Calculated properties

BaSr2CaS4 [Cmmm], -3% biaxial strain in the (001) plane by r2SCAN → volume 26.7 Å³/atom
MoV2N [P4/nmm] by PBEsol → formation energy per atom -0.43 eV per atom
AgMnSi [No. 129] by HSE06 (remark: doubtful; without LO-TO splitting) → highest-frequency Γ mode without LO–TO splitting 315 cm-1
BeCuSe2 [No. 122], under uniaxial strain of +0.5% in the [110] direction by r2SCAN → D(E) averaged from about 0.2 eV below to about 0.2 eV above EF 0.679 states/eV per atom, E_strained − E_unstrained 0.059 meV/atom, uniaxial stress (+ tensile, − compressive) 0.382 GPa